DFT results

| Formula | Space group | System | Functional | M_tot per cell [Bohr magnetons] | Largest atomic spin magnetic moment [Bohr magnetons] |
|---|---|---|---|---|---|
| Ca7Mg2N6 | #12 | O substituting for N (5-fold site), 1 in 12 | DFT (PBEsol) | 0.944 | 0.039 |
| AlGa2N4Sc | #115 | neutral Sc monovacancy, 32-atom cell | DFT (PBEsol) | 0.983 | 0.161 |